formula & system & method & remark & result \\
\hline
4H-SiC & point defect Mg$_{Si}$, 4H, Si(k) site, q = -1, S = 1/2, approx. Cs symmetry & r²SCAN on HSE06 geometries & - & summed spin population Σρ(C) 0.93 electrons; summed spin population Σρ(Mg) 0.05 electrons; summed spin population Σρ(Si) 0.02 electrons \\
amorphous InGaZnO4 of low density (5.24 g/cm³) & O atom (bonded to 4 In at 2.16 to 2.23 Å), defect-free, quenched sample 8 & DFT-r2SCAN & such values missed their lab check; a learned potential made the glass & oxygen-17 quadrupolar coupling C_Q 1.78 MHz; EFG tensor asymmetry 0.84 \\
WH$_2$F⁺ + F + 2e⁻ channel in electron ionization of gaseous WH$_2$F$_2$ & - & CCSD(T)//ωB97X-D3(BJ) & not checked against measurements; a ground state's spin is unsure & thermochemical threshold E$_{th}$(0 K) 14.28 eV \\
alpha-quartz SiO$_2$ & F$_{O}$-As$_{Si}$ associate, charge -1, spin 1/2, about C1 symmetry, nucleus: As with 3 O at 1.83 to 2.04 Å, part of the defect and with the most spin & DFT-HSE06 & this charge is never the stable one & C$_Q$(⁷⁵As) -266 MHz; asymmetry parameter of the electric-field-gradient (EFG) tensor 0.39; site spin magnetisation (Voronoi-cell integration) 0.685 electrons; site-projected net spin of s character (PAW sphere) 0.017 electrons; p-projected spin magnetization within the atom's PAW sphere 0.381 electrons; N$_d$↑ − N$_d$↓ in the atom's PAW sphere 0.008 electrons \\
bare Mo(110) slab & Cl atom (bonded to Al, and to Mo of the surface) of intact adsorbed AlMe2Cl, adsorbate coverage of 0.89 per nm² & PBEsol ΔSCF on r²SCAN+rVV10 geometries & not checked against measurements; at best metastable, as a reacted form is lower & core-level Cl 2p3/2 binding-energy shift (relative to Cl bonded to Al in gaseous AlMe2Cl, after adding the adsorbate-free surface's work function) -1.61 eV \\
clean monoclinic HfO$_2$(001) & ordered monolayer of the phosphonic acid C11H25O3P (R-PO(OH)2 → RPO3H* + H*, R = undecyl, H* on a surface anion) & BEEF-vdW on rev-vdW-DF2 geometries & this kind of calculation missed its lab check; at one density or more, includes a rearrangement of the surface; at one density or more, protons moved, so the layer isn't quite the equation's product & more stable of the coverages 2.53 and 3.79 by energy per molecule 2.53 molecules/nm² \\
a free-standing (110) film of 9 cation layers cut from rock salt (Fm-3m) AlN & bare & r²SCAN+rVV10 & not checked against measurements & E$_{surf}$ (mean of both faces) 3.82 J m-2; total energy with respect to the bulk wurtzite structure (space group P63mc) 897.6 meV per cation; energy of the crystal that it was cut from relative to the bulk wurtzite (P63mc) phase 289.1 meV per cation; magnitude of the vacuum-level step across the film 0.02 eV \\
bare α-Al2O3(0001) & O atom (bonded to H and C) of intact adsorbed HCOOH, coverage 0.73 per nm² & r²SCAN+rVV10 & at best metastable, as a reacted form is lower & O-H bond distance 0.97 Å; O-C bond distance 1.31 Å; height above the topmost non-hydrogen atom of the adsorbate-free surface 3.7 Å \\
bond scission of adsorbed CH$_3$C(O)O that gives CH$_2$C(O)O* and H* on rhodium (211) & - & harmonic transition-state theory on r²SCAN+rVV10//rev-vdW-DF2 & the same calculation in rev-vdW-DF2 missed its lab check on barriers; the slab's lower magnetic state isn't used & log₁₀ of the forward rate constant k$_f$ (s⁻¹) at 200 °C 2.4; log₁₀ of the forward rate constant k$_f$ (s⁻¹) at 300 °C 4.0; log₁₀ of the forward rate constant k$_f$ (s⁻¹) at 400 °C 5.2; base-10 logarithm of the per-site reverse rate constant in s⁻¹ at 300 °C and unit coverages 5.6 \\
Ga-Zn-O in the amorphous phase (Ga:Zn at. ratio 1:1) & Zn atom (bonded to 4 O; 3.86 Å from the defect) at an O vacancy (charge +2; the missing O was bonded to 2 Ga and 1 Zn; nearest metals Zn at 2.7 Å, Ga at 2.7 Å, Ga at 3.1 Å, Zn at 3.7 Å and Ga at 3.8 Å) & HSE06 on r²SCAN geometries & such values missed their lab check; a learned potential made the glass & C_Q(⁶⁷Zn) 19.2 MHz \\
gas-phase dissociative ionization e⁻ + IrCp(C2Me2)(CO) → IrCp(CO) + MeC≡CMe⁺ + 2 e⁻ & C2Me2: 2-butyne & ωB97M-V//ωB97X-D3(BJ) & not checked against measurements; a ground state's spin is unsure & thermochemical threshold E$_{th}$(0 K) 11.69 eV \\
gas-phase reaction Hf(MeCp)2(CH3)2 + Si(OH)2(OSiH3)2 → Hf(OSi(OH)(OSiH3)2)(MeCp)(CH3)2 + MeCpH & second reactant: a molecular model of a geminal silanol; surface modeled: silica; MeCpH: 1-methylcyclopentadiene & ωB97M-V//ωB97X-D3(BJ) & not checked against measurements; part of the path wasn't followed, so the barrier may be higher & singlet TS enthalpy relative to isolated reactants (T = 298 K) 49.0 kJ mol⁻¹ \\